{"formula": "Co20Al3B6", "sg": "Fm-3m, no. 225", "case": "(1 1 1) surface", "xc": "RPBE", "H adsorption energy (RPBE) [eV]": -0.40, "energy of adsorption of CH3 (GGA-RPBE) [eV]": 0.65, "E_ads(H) − E_ads(CH3) (RPBE) [eV]": -1.05}
{"formula": "Ba2Ca4Co6I3", "sg": "P-6m2, no. 187", "case": "(0001) surface", "xc": "RPBE", "H adsorption energy (RPBE) [eV]": -0.34, "S adsorption energy (RPBE) [eV]": -1.513, "hydrogen adsorption energy minus sulfur adsorption energy calculated with the RPBE functional [eV]": 1.17}
{"formula": "Fe13Ga3", "sg": "Amm2, no. 38", "case": "(1 0 0) surface", "xc": "RPBE", "H adsorption energy (RPBE) [eV]": -0.64, "S adsorption energy (RPBE) [eV]": -1.77, "hydrogen adsorption energy minus sulfur adsorption energy calculated with the RPBE functional [eV]": 1.13}
{"formula": "χ-WCo3", "case": "(0001) surface", "xc": "RPBE", "H adsorption energy (RPBE) [eV]": -0.589}
{"formula": "TiTa3B4", "sg": "Pmm2, no. 25", "case": "(0 0 1) surface", "xc": "RPBE", "H adsorption energy (RPBE) [eV]": -0.883}
{"formula": "Ca4AuZn3", "sg": "P4/mmm, no. 123", "xc": "RPBE", "remark": "relaxed again to a volume 8% larger than its try's", "H adsorption energy (RPBE) [eV]": -0.39, "energy of adsorption of NH2 (GGA-RPBE) [eV]": -0.84, "E_ads(H) − E_ads(NH2) (RPBE) [eV]": 0.45}
{"formula": "LiZn2AlSe4", "sg": "I-42m, no. 121", "xc": "RPBE", "remark": "+1.67 eV on another face", "H adsorption energy (RPBE) [eV]": 1.13}
{"formula": "Pt4Cu3Si", "sg": "I4/mmm, no. 139", "case": "(1 1 4) surface", "xc": "RPBE", "H adsorption energy (RPBE) [eV]": -0.42}
{"formula": "Co4Zn", "sg": "I4/m, no. 87", "case": "(3 1 0) surface", "xc": "RPBE", "H adsorption energy (RPBE) [eV]": -0.43, "energy of adsorption of OH (GGA-RPBE) [eV]": -0.27, "E_ads(H) − E_ads(OH) (RPBE) [eV]": -0.16}
{"formula": "FeCo3Al2", "sg": "P4/mmm, no. 123", "case": "(1 1 0) surface", "xc": "RPBE", "H adsorption energy (RPBE) [eV]": -0.50, "energy of adsorption of CH3 (GGA-RPBE) [eV]": 0.68, "E_ads(H) − E_ads(CH3) (RPBE) [eV]": -1.18}
{"formula": "ZrRhGe", "sg": "Pnma, no. 62", "xc": "RPBE", "H adsorption energy (RPBE) [eV]": -0.66}
{"formula": "Sr2Pt3CuSi4", "sg": "P-4m2, no. 115", "case": "(1 0 3) surface", "xc": "RPBE", "H adsorption energy (RPBE) [eV]": -0.25}
{"formula": "Ta3SiC", "sg": "Cmcm, no. 63", "case": "(1 3 0) surface", "xc": "RPBE", "H adsorption energy (RPBE) [eV]": -0.72, "energy of adsorption of NH2 (GGA-RPBE) [eV]": -0.62, "E_ads(H) − E_ads(NH2) (RPBE) [eV]": -0.10}
{"formula": "CoNi3Si8", "sg": "Pm-3m, no. 221", "case": "(1 1 1) surface", "xc": "RPBE", "H adsorption energy (RPBE) [eV]": 0.08}
{"formula": "Hf2CuAs", "sg": "P21/m, no. 11", "case": "(1 1 1) surface", "xc": "RPBE", "H adsorption energy (RPBE) [eV]": -0.81}
{"formula": "Nb3Al2C", "sg": "P4132", "case": "(110) surface", "xc": "RPBE", "H adsorption energy (RPBE) [eV]": -0.851}
{"formula": "L21 Co2TiAl", "case": "(1 1 0) surface", "xc": "RPBE", "H adsorption energy (RPBE) [eV]": -0.80}
{"formula": "FeSn2", "sg": "I4/mcm", "case": "(101) surface", "xc": "RPBE", "H adsorption energy (RPBE) [eV]": 0.124}
{"formula": "Sc4HfN4", "sg": "C2/m", "case": "(31-2) surface, slab: large", "xc": "RPBE", "H adsorption energy (RPBE) [eV]": -0.71}
{"formula": "TmPt3Si2", "sg": "C2/m", "case": "(11-3) surface", "xc": "RPBE", "H adsorption energy (RPBE) [eV]": -0.46}
{"formula": "YMg2Cu9", "sg": "P63/mmc, no. 194", "xc": "RPBE", "H adsorption energy (RPBE) [eV]": -0.435, "energy of adsorption of CO (GGA-RPBE) [eV]": -1.12, "E_ads(H) − E_ads(CO) (RPBE) [eV]": 0.69}
{"formula": "HfTi3N", "sg": "Pmn21, no. 31", "case": "(0 1 0) surface", "xc": "RPBE", "H adsorption energy (RPBE) [eV]": -0.908}
{"formula": "HfPd8", "sg": "I4/mmm, no. 139", "xc": "RPBE", "H adsorption energy (RPBE) [eV]": -0.29}
{"formula": "Sc2ZrC2", "sg": "R-3m, no. 166", "case": "(0001) surface", "xc": "RPBE", "H adsorption energy (RPBE) [eV]": -0.93}
{"formula": "La2Pd5Ge2", "sg": "P4/mmm", "case": "(001) surface", "xc": "RPBE", "H adsorption energy (RPBE) [eV]": -0.34, "S adsorption energy (RPBE) [eV]": -2.065, "hydrogen adsorption energy minus sulfur adsorption energy calculated with the RPBE functional [eV]": 1.72}
{"formula": "Ag2ZnSiTe4", "sg": "I-4, no. 82", "case": "(1 1 0) surface", "xc": "RPBE", "remark": "relaxed again to a volume 13% larger than its try's", "H adsorption energy (RPBE) [eV]": 0.47}
{"formula": "stannite Cu2HgSnSe4", "case": "(0 0 1) surface, slab: large", "xc": "RPBE", "H adsorption energy (RPBE) [eV]": 0.757}
{"formula": "Zr3Cu4Si2", "sg": "P-62m, no. 189", "case": "(11-21) surface", "xc": "RPBE", "H adsorption energy (RPBE) [eV]": -0.83, "S adsorption energy (RPBE) [eV]": -2.64, "hydrogen adsorption energy minus sulfur adsorption energy calculated with the RPBE functional [eV]": 1.81}
{"formula": "YMg2Ga4", "sg": "Immm", "case": "(010) surface", "xc": "RPBE", "H adsorption energy (RPBE) [eV]": 0.23}
{"formula": "Ni3In6Pb", "sg": "Pmmn, no. 59", "case": "(0 0 1) surface, slab: large", "xc": "RPBE", "H adsorption energy (RPBE) [eV]": 0.16, "S adsorption energy (RPBE) [eV]": -0.78, "hydrogen adsorption energy minus sulfur adsorption energy calculated with the RPBE functional [eV]": 0.94}
{"formula": "TiTa3", "sg": "Cmmm, no. 65", "case": "(0 0 1) surface, slab: large", "xc": "RPBE", "H adsorption energy (RPBE) [eV]": -0.95, "N adsorption energy (RPBE) [eV]": -3.17, "hydrogen adsorption energy minus nitrogen adsorption energy calculated with the RPBE functional [eV]": 2.22}
{"formula": "Pt6As", "sg": "P4/mmm, no. 123", "case": "(0 0 1) surface, slab: large", "xc": "RPBE", "H adsorption energy (RPBE) [eV]": -0.42, "O adsorption energy (RPBE) [eV]": 1.72, "hydrogen adsorption energy minus oxygen adsorption energy calculated with the RPBE functional [eV]": -2.13}